First-principles data

## Nb4Fe5Sb4 (P-43m), j: 0.2, double counting: fixed, bands: r2scan, kelvin: 600
r2SCAN+DMFT at 600 K with J = 0.2 eV and a fixed double counting, paramagnetic, with an assumed rate for phonons results
remark: with mostly assumed scattering
Seebeck coefficient S of the paramagnetic phase at T = 600 K from DMFT: -115 uV/K